Crystal; Space group; Theory; Mean atomic volume [Å³/atom]
magnesium dicarbide (MgC2); I4/mmm; PET-OMAD-S (machine-learned potential); 12
O6Sn2TiZr; P4mm; DFT (PBE); 14